First-principles data

At the r²SCAN+rVV10 level, AmCoCsSe3 (Cmcm) shows a nearest neighbours (Co–Se) of 2.41 Å, a nearest neighbours (Am–Se) of 2.87 Å and a nearest neighbours (Cs–Se) of 3.56 Å.
At the DFT (r2SCAN) level, Nb2Mn3Ir (P63/mmc) shows a nearest neighbours (Mn–Mn) of 2.43 Å, a nearest neighbours (Mn–Ir) of 2.54 Å and a nearest neighbours (Nb–Mn) of 2.93 Å.
At the r²SCAN+rVV10 level, Ce4TlS8 (C2/m) shows a nearest neighbours (Ce–S) of 2.73 Å and a nearest neighbours (Tl–S) of 3.16 Å.
At the DFT (r2SCAN) level, Ga4Au3PtSr2 (P-4m2) shows a nearest neighbours (Au–Ga) of 2.56 Å, a nearest neighbours (Pt–Ga) of 2.56 Å and a nearest neighbours (Sr–Au) of 3.40 Å.